Computed values

Within r2SCAN meta-GGA, fcc Ir(100) capped with a thin melt-quenched SiOCH layer (layer of 47 atoms per nm², mean of 2 samples, 118 Å² surface cell) (remark: a learned potential made the layer) is found to have a mean length of the Ir–C bonds joining the added atoms to the substrate of 2.15 angstrom, a mean length of the Ir–H bonds joining the added atoms to the substrate of 1.76 angstrom and a mean length of the Ir–Si bonds joining the added atoms to the substrate of 2.55 angstrom.